{"compound": "pristine Ta(110)", "system": "ordered monolayer of the carboxylic acid C5H10O2 (R-COOH → RCOO* + ½ H2, R = butyl), Γ = 5.21 molecules nm⁻², 2/cell", "method": "r2SCAN+rVV10 on rev-vdW-DF2 geometries", "remark": "not checked against measurements; a carboxylate has bent over, and binds through its carbon too", "SAM formation energy per molecule vs the unfunctionalized surface and gas-phase precursor (negative if exothermic) [eV]": -3.79}
{"compound": "near-interfacial B_Si defect with H incorporated in SiO2-on-Si(001)", "system": "0.6 Å on the silicon side of interface no. 1", "method": "r2SCAN", "remark": "one site in one model; not checked against measurements", "binding energy ΔE_b at E_F − E_V(Si) = 0 (reference: H interstitial 7.1 Å into the Si, positive for a bound state) [eV]": 1.94, "binding energy E_b vs. H_i located 7.1 Å into the Si (E_F at mid-gap of Si, positive = bound) [eV]": 2.32, "energy released on capture of an interstitial H atom from 7.1 Å inside the Si (E_C − E_F = 0 in Si) [eV]": 1.98}
{"compound": "an SnS-type monolayer of PbGeTe2 (Ge and Te above, Pb and Te below)", "system": "relaxed from a polar start", "method": "r2SCAN+rVV10", "remark": "not checked against measurements; another form is lower than the polar one", "closest Pb–Te contact around 5-coordinate Pb [Å]": 2.97, "d_max(Pb–Te) for 5-coordinated Pb [Å]": 3.32, "closest Ge–Te contact around 5-coordinate Ge [Å]": 2.74, "d_max(Ge–Te) for 5-coordinated Ge [Å]": 3.61}
{"compound": "monolayer of NbOI2-structured TaOClBr with its Cl above and its Br below", "system": "optimized from a polar starting geometry", "method": "r2SCAN+rVV10", "remark": "this method missed its lab check; it has no polar well", "polar displacement of the metals along the metal-oxygen chain axis [Å]": 0.000}